CoCu4Pt (P-3m1, #164), (10-10) surface, 9.0 Å thick layer by PET-OMat-S (machine-learned potential) -> surface formation energy 1.62 J/m2
Ag2LaSn2 (I4/mmm, #139), (100) surface, 9.0 Å thick layer by TM (remark: doubtful: it includes the strain energy of another functional's geometry) -> surface formation energy 1.24 J/m2
Ge4Pd5Pt4 (I4/m, #87), (101) surface, 3.7 Å thick layer by hybrid DFT (HSE06) (remark: doubtful: it includes the strain energy of another functional's geometry) -> surface formation energy 1.41 J/m2
In3NiSn2Y3 (P-62m, #189), (10-10) surface, 6.5 Å thick layer by DFT (PBEsol) -> surface formation energy 0.93 J/m2
α-CNb2 (Pnma, #62), (010) surface, 9.2 Å thick layer by DFT (r2SCAN) -> surface formation energy 3.19 J/m2
Mo5Ta (P-3m1, #164), (11-20) surface, 8.9 Å thick layer by DFT (PBEsol) -> surface formation energy 3.11 J/m2
Bi2S2Se (Immm, #71), (010) surface, 5.5 Å thick layer by hybrid DFT (HSE06) -> surface formation energy 0.10 J/m2
BaRhIrSn2 (P4/nmm), (100) surface, 4.6 Å film by DFT (PBEsol) -> surface formation energy 0.87 J/m2